Computed values

The (112̄0) surface of WB₃ [P3̄m1] was studied in DFT (r2SCAN), where its work function equals 4.83 eV.